Simulation summary

At the r²SCAN ΔSCF on r²SCAN+rVV10 geometries level, an S atom (in FS; bonded to F, and to 2 Ti of the surface) of reacted SF4 (split into FS (on Ti) and 3 × F (on Ti)) on bare TiN(100) (coverage 0.86 per nm²) (remark: its lab check passed, but had no case like this; other products may be lower) shows a S 2p3/2 binding energy (referenced to the Fermi level, calibrated to one measured line) of 162.71 eV. At the PBEsol ΔSCF on HSE06 geometries level, an added S atom (bonded to 2 Si at 2.11 Å with an angle of 101°; 0.6 Å into the amorphous SiO2 from the Si0.75Ge0.25/SiO2 interface at the channel's lower face) at a Si dangling bond (backed by two Ge and one Si) with added S (charge -1; 0.2 Å into the Si0.75Ge0.25 from the Si0.75Ge0.25/SiO2 interface at the channel's lower face) in a stack of HfO₂/SiO₂ bilayer on (001)-oriented Si₀.₇₅Ge₀.₂₅ epitaxially strained to the Si lattice (remark: atoms' shifts narrowly missed their lab check; one small model of the interface; the alloy is an ordered stand-in) shows a S 2p3/2 BE referenced to the Si₀.₇₅Ge₀.₂₅ VBM (calibrated to a single experimental peak) of 162.02 eV. At the RPBE ΔSCF on r²SCAN+rVV10 geometries level, an S atom (bonded to Si and Ti of the surface) of reacted SO2 (split into 2 × O (on Si and Ti) and S (on Si and Ti)) on bare C54-TiSi2(001) (coverage 0.64 per nm²) (remark: its lab check passed, but had no case like this; the thin slab distorts; the surface is metastable, as it has a lower form; other products may be lower) shows a S 2p3/2 binding energy (referenced to the Fermi level, calibrated to one measured line) of 160.80 eV. According to r²SCAN ΔSCF on r²SCAN+rVV10 geometries, an S atom (bonded to H and C, and to Ti of the surface; donating an H bond to O) of intact adsorbed BuSH on pristine (101) facet of anatase TiO₂ (surface concentration Γ = 0.86 nm⁻²) (remark: its lab check passed, but had no case like this) has an EB(S 2p3/2) (adsorbate-free surface E_vac = 0, calibrated to one experimental line) of 168.88 eV. At the PBEsol ΔSCF on r²SCAN+rVV10 geometries level, a surface S atom (bonded to H and Zn, and to In of the adsorbate; donating an H bond to S; 0.1 Å below the adsorbate-free surface's top heavy atom; one of 2 alike) beside the adsorbed product of the step S-H* + InMe3 → S-InMe2* + CH4 on sphalerite-type ZnS(110) with one H₂S for each top-layer Zn, one third of them dissociated into SH and H (surface concentration Γ = 0.82 nm⁻²) (remark: its lab check passed, but had no case like this; the surface is metastable, as it has a lower form; the product may have lower forms) shows an EB(S 2p3/2) (adsorbate-free surface E_vac = 0, calibrated to one experimental line) of 167.07 eV and a ΔBE(S 2p3/2) vs. the substrate peak of 0.60 eV. At the PBEsol ΔSCF on r²SCAN+rVV10 geometries level, an S atom (bonded to 2 H, and to Zn of the surface) of intact adsorbed H2S on hydroxylated wurtzite ZnO(0001) (5.6 bridging OH/nm²) (surface concentration Γ = 0.92 nm⁻²) (remark: its lab check passed, but had no case like this; the slab has an unscreened polarization field; the slab's own field lowers the top's lines by roughly 0.2 eV against the substrate's; at best metastable, as a reacted form is lower; a bond of the surface opens) shows an EB(S 2p3/2) (adsorbate-free surface E_vac = 0, calibrated to one experimental line) of 167.72 eV. According to r²SCAN ΔSCF on r²SCAN+rVV10 geometries, an S atom (in SH; bonded to H, and to Al of the surface; accepting an H bond from O) of reacted H2S (split into SH (on Al) and H (on O)) on clean α-Al₂O₃(1-102) slab (surface concentration Γ = 0.82 nm⁻²) (remark: its lab check passed, but had no case like this; other products may be lower) has an EB(S 2p3/2) (adsorbate-free surface E_vac = 0, calibrated to one experimental line) of 167.04 eV. According to r²SCAN ΔSCF on r²SCAN+rVV10 geometries, an S atom (in C2H5S; bonded to C, and to C of the surface; accepting an H bond from O) of reacted EtSH (split into C3H8S (with CH3 from the slab, with no bond to the surface) and H (on O)) on (101) face of alpha-cristobalite (SiO₂) bearing 4.9 OCH₃ groups per square nanometer (surface concentration Γ = 0.61 nm⁻²) (remark: its lab check passed, but had no case like this; other products may be lower) has an EB(S 2p3/2) (adsorbate-free surface E_vac = 0, calibrated to one experimental line) of 168.12 eV. According to r²SCAN ΔSCF on r²SCAN+rVV10 geometries, an S atom (bonded to 3 Ta of the surface) of reacted EtSH (split into C2H5 (on Ta), S (on Ta) and H (on Ta)) on bare θ-TaN(0001), ending in Ta (surface concentration Γ = 1.12 nm⁻²) (remark: its lab check passed, but had no case like this; the surface is metastable, as it has a lower form; other products may be lower) has a S 2p3/2 binding energy (referenced to the Fermi level, calibrated to one measured line) of 161.45 eV.